Simulation summary

Formula; Symmetry; Functional; Formation enthalpy [eV/atom]
AuMgSc2; Fm-3m; LDA; -0.44